hybrid DFT (HSE06) run on rhombohedral Be3ScN3 (space group R-3, no. 148) finished: calculated smallest direct gap = 3.86 eV
DFT (r2SCAN) run on orthorhombic HfTa2Co2CuInSn2 (space group Amm2, no. 38) finished: calculated E_gap = 0.00 eV
the study of doping limits (r2SCAN+rVV10, against HSE06's band edges) run on tetragonal Li7CuGa8S16 (space group P-4, no. 81) finished: p-type Fermi-level pinning energy above the valence-band maximum = 0.33 eV, E_C − E_F at the n-type doping limit = 1.23 eV
r2SCAN+U run on CaMg14CoO16 (space group Pmmm) finished: shear modulus = 123 GPa, Young's modulus = 294 GPa
DFT (r2SCAN) run on tetragonal Y2Mg2Ru (space group I4/mmm, no. 139) finished: total magnetic moment per atom = 0.00 μB per atom
r2SCAN+rVV10 run on orthorhombic GdSc22CrTe12S24 (space group Pmm2, no. 25) (remark: the magnetic order is undecided) finished: maximum atomic magnetic moment μ_max = 6.96 μ_B, J_s = 0.03 T, lowest energy among non-FM spin configurations, referenced to FM = -4 meV per magnetic atom
DFT (r2SCAN) run on CaPb2MgO6 (space group R3) finished: bulk modulus = 123 GPa
DFT (r2SCAN) run on orthorhombic Ac2Al9 (space group Cmcm, no. 63) finished: mean atomic volume = 21.9 Å3/atom
DFT (r2SCAN) run on cubic TiVW2 (space group Fm-3m, no. 225) finished: maximum atomic magnetic moment μ_max = 1.10 μ_B, J_s = 0.00 T, spin polarization ratio at the Fermi energy (absolute value) = 0.00 %, lowest energy among non-FM spin configurations, referenced to FM = -13.9 meV per magnetic atom
DFT (r2SCAN) run on monoclinic ScBO3 (space group C2/c, no. 15) finished: shear modulus = 67 GPa, Young's modulus = 174 GPa
DFT (r2SCAN) run on tetragonal W17InAs2 (space group I-4m2, no. 119) (remark: with most of the surface rearranged) finished: elongation of the Wulff shape = 1, Wulff shape flatness = 10.35, proportion of the equilibrium particle surface occupied by the dominant facet type = 84 %, ⟨γ⟩_Wulff = 0.64 J m⁻², ECS sphericity = 0.43
RPBE run on cubic TiAl12 (space group Im-3, no. 204), (310) slab finished: E_ad of N using RPBE = -1.22 eV
the study of doping limits (r2SCAN, against HSE06's band edges) run on orthorhombic Ti7Sn3O20 (space group Cmmm, no. 65) finished: E_C − E_F at the n-type doping limit = -0.02 eV, p-type Fermi-level pinning energy above the valence-band maximum = 1.33 eV
hybrid DFT (HSE06) run on orthorhombic Ba3PO2N2H (space group Pnma, no. 62) finished: calculated smallest direct gap = 3.57 eV, calculated band-gap energy (incl. SOC) = 3.53 eV
HSEsol run on tetragonal Ag15PbZnGa8Al7Se32 (space group P-4, no. 81) finished: D_calc = 5.49 g/cm³, formation energy ΔE_cp relative to the most competing phases = 31 meV per atom
DFT (r2SCAN) run on tetragonal YGe (space group I41/amd, no. 141) finished: bulk modulus = 83 GPa
DFT (r2SCAN) run on cubic U4Tc7Ge6 (space group Im-3m, no. 229) finished: calculated E_gap = 0.00 eV
DFT (PBEsol) run on tetragonal NbNi8 (space group I4/mmm, no. 139) finished: mean atomic volume = 11.0 Å3/atom
r2SCAN+rVV10 run on tetragonal Sr4LaAsSe4 (space group I4/m, no. 87) finished: calculated E_gap = 1.25 eV
DFT (r2SCAN) run on cubic IrBe (space group Pm-3m, no. 221) finished: total magnetic moment per atom = 0.00 μB per atom
DD-r2SCANH run on orthorhombic SmYO2Br2 (space group Pmma, no. 51) (remark: 4f levels left out) finished: calculated E_gap = 6.86 eV
DFT (PBEsol) run on orthorhombic TaAlGe (space group Cmcm, no. 63) finished: total magnetic moment per atom = 0.00 μB per atom
DFT (r2SCAN) run on monoclinic LiSrCaMg2AlN4 (space group P21/m, no. 11) finished: mean atomic volume = 12.9 Å3/atom
a search for hops corrected in HSE06 (with a learned potential, which alone relaxed some or all structures) run on LaP2O2N3 (space group P21/c), ion: Cu, by: interstitial, directions: 1 finished: HSE06 diffusion barrier for interstitial copper along the most favourable path = 2.56 eV
hybrid DFT (HSE06) run on Y2Be2O5 (space group C2/c) finished: calculated E_gap = 5.99 eV
r2SCAN, for its lowest face run on triclinic NaNbO3 (space group P-1, no. 2) finished: specific surface energy = 0.28 J m⁻², surface IP = 5.98 eV
DFT (r2SCAN) run on NiIr (space group I41/amd) finished: shear modulus = 144 GPa, Young's modulus = 370 GPa
HSE06 without dispersion (on r2SCAN+rVV10's structures) run on hexagonal Zr5Te6 (space group P63/mmc, no. 194), scheme: MBD-FI, parts: layers finished: exfoliation energy (HSE06, no vdW correction) = 5.6 meV/Å²
HSE06, as a correction to r2SCAN+rVV10 run on tetragonal K2Sr8Te9 (space group P4/nmm, no. 129), (001) slab (remark: from the mean of two faces 1.8 eV apart) finished: ionization energy of the lowest-energy surface (HSE06) = 3.92 eV, electron affinity (EA) from the HSE06 hybrid functional = 1.58 eV
DFT (r2SCAN) run on orthorhombic In14WN16 (space group Pmn21, no. 31), Cu interstitial (remark: may include the filling of a band) finished: binding energy of a single interstitial Cu atom = 0.24 eV
DFT (r2SCAN) run on cubic Co8ZnAl7 (space group Pm-3m, no. 221), (210) slab finished: surface energy σ = 2.56 J m⁻²
DFT (r2SCAN) run on cubic V4Mn3Fe (space group Im-3m, no. 229) finished: total magnetic moment per atom = 0.17 μB per atom